Computed values

Compound  Symmetry  Functional  Heat of formation [eV/atom]
SrCaZr2O6  P4/mmm  PBEsol  -3.25